tetragonal Cu1 In4 Ni1 [P4/mmm] was studied in PET-MAD-S 1.6 (machine-learned potential), where its lowest Γ-point phonon frequency excluding acoustic modes (imaginary reported as negative) equals 65.63 cm^-1.
Within BEEF-vdW, trigonal Ag1 F6 Li1 Pb1 [P312] is found to have a formation enthalpy of -2.04 eV atom⁻¹.
Within DFT-PBEsol, anti-NiAs-type RhB is found to have a single-crystal elastic constant C33 of 331.1 GPa, a single-crystal elastic constant C44 of 169.5 GPa, a Hill-averaged Poisson ratio of 0.329, an isotropic aggregate VP of 6.957 km/s, an isotropic aggregate VS of 3.510 km/s and an elastic Debye temperature θD of 544.5 K.
Within SG4, tetragonal As1 B2 N1 [P-4m2] is found to have a mean atomic volume of 9.4 A^3/atom.
Within DFT-PBEsol, orthorhombic Cl1 Cs2 F3 Pd1 [Amm2] is found to have a calculated VBM–CBM gap of 1.87 eV.
Within rVV10, trigonal S1 Se2 Sn2 Te1 [P3m1] is found to have a bulk modulus K of 32 GPa.
triclinic Mg1 Se3 Te2 Zn4 [P1] was studied in DFT-PBEsol, where its electron effective mass equals 0.10 m_e.
Within DFT-PBEsol, tetragonal Cd1 Mg2 S3 [I-4m2] (remark: without LO-TO splitting) is found to have a highest-frequency Γ mode without LO–TO splitting of 369 cm^-1.
Within DFT-HSE06, WGeSi [C2/c] is found to have a density of states within about 0.2 eV of the Fermi energy of 0.278 states/eV per atom.
Within DFT-HSE06, tetragonal Au4 Mg2 Rh1 [I4/mmm] is found to have a density of states within about 0.2 eV of the Fermi energy of 0.243 states/eV per atom.
Within DFT-r2SCAN, monoclinic Ga1 In1 Sb2 [Cm] is found to have a mass density of 5.565 g/cc, an average nearest-neighbour interatomic distance of 2.703 Å, a lattice parameter a of 16.70 Å, a unit-cell parameter b of 4.465 Å, a c of 10.69 Å and a lattice angle β of the conventional cell of 105.8 degrees.
Within DFT-HSE06, tetragonal Ga4 In1 P2 Sb3 [I-4m2] (on the lattice of InGa4P2As3) (remark: doubtful: a control may not isolate what it is meant to, or may not be quite as described) is found to have a calculated VBM–CBM gap of 0.96 eV.
Within PET-OMAD-S (machine-learned potential), KLiCdSe2 [I-4m2] is found to have a formation enthalpy of -1.01 eV atom⁻¹.
trigonal Cd2 Cu1 Pt3 [P-3m1] was studied in DFT (LDA), where its formation enthalpy equals -0.15 eV atom⁻¹.
rhombohedral Hg1 Rb4 Sb2 [R-3m] was studied in DFT-r2SCAN, where its calculated VBM–CBM gap equals 1.10 eV.
hexagonal Cu1 In1 [P6_3/mmc] (at 20 GPa) was studied in DFT (LDA), where its mean atomic volume equals 15.4 A^3/atom.